First-principles data

Task: estimate the DFT-r2SCAN result for ordered Sc0.5In0.5N [I41/amd, no. 141].
Answer: magnetic moment 0.00 μ_B/atom

Q: What does r2SCAN+rVV10 give for HfYLaSe5 [Cmc21, no. 36]?
A: The magnetic moment is 0.00 μ_B/atom.

Task: estimate the r2SCAN+U result for WCu3O5 [Pmma, no. 51].
Answer: computed smallest direct gap 0.37 eV

Q: What does r2SCAN+rVV10 give for NbHgSe3 [P1, no. 1]?
A: The magnetic moment is 0.00 μ_B/atom.

Task: estimate the DFT-r2SCAN result for PbGaFe4Y8Lu4 [Immm, no. 71].
Answer: computed band gap E_g 0.00 eV

Task: estimate the DFT-r2SCAN result for ScHo2Ge2 [P4/mbm, no. 127].
Answer: volume 22.4 A^3/atom

Q: What does DFT-r2SCAN give for Nb3YC3 [P1, no. 1]?
A: The theoretical density is 6.88 g/cm^3, the cohesive energy per atom is 7.22 eV atom⁻¹ and the DOS at the Fermi level is 0.281 per eV per atom.

Q: What does r2SCAN+U give for V5LiO7F [R3m, no. 160] (remark: the magnetic order is undecided)?
A: The maximum on-site magnetic moment is 1.80 μ_B and the μ_0M_s is 0.00 T.